Re₅OsC₂ [P6̄m2] by r2SCAN => net magnetic moment 0.00 μB per atom
CsNaMn4P4 [I4mm] by r2SCAN => net magnetic moment 0.00 μB per atom
Sr3Nb2O8 [R-3m] by r2SCAN => net magnetic moment 0.00 μB per atom
LuRhF8 [Cccm] by r2SCAN => net magnetic moment 0.00 μB per atom
CsBi₂ [P6₃/mmc] by PBE => net magnetic moment 0.00 μB per atom
NdSbO₄ [P2₁/c] by r2SCAN+rVV10 (remark: 4f moments left out) => net magnetic moment 0.00 μB per atom
La₂MgHfO₆ [Fm3̄m] by PBE => net magnetic moment 0.00 μB per atom
Na2ZrN2 [P-3m1] by vdW-DF-cx => net magnetic moment 0.00 μB per atom
Li₂Fe₁₁Pd₃N₄ [C2/m] by r2SCAN => net magnetic moment 1.58 μB per atom
Cs₂MgSiSe₄ [I4̄2m] by r2SCAN+rVV10 => net magnetic moment 0.00 μB per atom
Ge₂As₂Te₅ [P3̄m1] by r2SCAN+D4 => net magnetic moment 0.00 μB per atom
LiCuGe [P6₃/mmc] by r2SCAN => net magnetic moment 0.00 μB per atom
MnFe₂Co [Fm3̄m] by PBE => net magnetic moment 1.98 μB per atom
Ta₂WOsGe₂ [C2] by r2SCAN => net magnetic moment 0.00 μB per atom
BaB₂O₃F₂ [P2₁] by PBE => net magnetic moment 0.00 μB per atom
Sr3La2Hf3O12 [P1] by r2SCAN+rVV10 => net magnetic moment 0.00 μB per atom
LiCa₂Zn [Amm2] by r2SCAN => net magnetic moment 0.00 μB per atom
TiSiAs [I4/mmm] by r2SCAN => net magnetic moment 0.00 μB per atom
PbTi(AsO₄)₂ [C2/m] by r2SCAN => net magnetic moment 0.00 μB per atom
ThAl₂ [Fd3̄m] by r2SCAN => net magnetic moment 0.00 μB per atom
Pd₆In₂B [Fm3̄m] by r2SCAN => net magnetic moment 0.00 μB per atom
CsK2FeF6 [F-43m] by r2SCAN+U (remark: the magnetic order is undecided) => net magnetic moment 0.50 μB per atom
CrMnSb [F4̄3m] by r2SCAN+rVV10 => net magnetic moment 0.11 μB per atom
Cs₃Y₂Sb₃ [Pmmn] by r2SCAN => net magnetic moment 0.00 μB per atom
Dy₂CoRuO₆ [P2₁/c] by r2SCAN (remark: 4f moments left out) => net magnetic moment 0.00 μB per atom
Cs₅GdS₄ [P4̄2₁c] by PBE => net magnetic moment 0.70 μB per atom
WBeB [Pnma] by r2SCAN => net magnetic moment 0.00 μB per atom
RbTbSe₂ [R3̄m] by r2SCAN+rVV10 (remark: 4f moments left out) => net magnetic moment 0.00 μB per atom
Ca₂Hf₅O₁₂ [P1̄] by r2SCAN => net magnetic moment 0.00 μB per atom
CaYHfB₆ [P6mm] by r2SCAN => net magnetic moment 0.00 μB per atom
Li₂Mg(CO₃)₂ [C2/m] by r2SCAN+rVV10 => net magnetic moment 0.00 μB per atom
K6U2Mo4O21 [P-1] by r2SCAN+rVV10 => net magnetic moment 0.00 μB per atom